Simulation summary

LAK on r²SCAN geometries run on low-density a-InGaZnO4 (ρ = 5.53 g/cm³), O atom (bonded to 2 In and 1 Zn; 3.04 Å from the defect) at an O vacancy (charge +2; the missing O was bonded to 3 In and 1 Zn; nearest metals In at 2.2 Å, In at 2.4 Å, In at 2.8 Å, In at 3.3 Å and Zn at 3.5 Å) (remark: such values missed their lab check; a learned potential made the glass; includes a lasting rearrangement of the glass) finished: quadrupole coupling C_Q of ¹⁷O = 4.15 MHz